Calculated properties

Compound	System	Method	Remark	Activation energy for molecular desorption from the Arrhenius equation at 250 °C [eV]	lg(A/s⁻¹) for desorption of the undissociated molecule, T = 250 °C	Decadic logarithm of the molecular desorption rate constant in s⁻¹ at 150 °C	Decadic logarithm of the molecular desorption rate constant in s⁻¹ at 250 °C	Decadic logarithm of the molecular desorption rate constant in s⁻¹ at 350 °C	Decadic logarithm of the molecular desorption rate constant in s⁻¹ at 450 °C
a-HfO2 (6.7 OH/nm²)	tetrakis(ethylmethylamido)hafnium adsorbed, 1.19 nm² surface unit cell	transition-state theory on r²SCAN+rVV10	not checked against measurements; crowded by its periodic images; includes a rearrangement of the surface; one patch of a glass that a learned potential made	2.09	23.3	-1.6	3.2	6.4	8.7